Calculated properties

Ru(CH2CHCHCH2)(ad) + O(ad) → Ru(ad) + CH2CHCHCH2O(ad) on Ru(0001) was studied in rev-vdW-DF2, where its Ru-C distance in the transition state (breaking bond) equals 3.34 Å, its C-O distance in the transition state (forming bond) equals 1.94 Å, its magnitude of the transition state's imaginary frequency (rigid slab) equals 362 cm-1, its net Bader charge on the adsorbate in the transition state equals -0.97 e and its zero-point correction to the forward barrier equals 0.00 eV.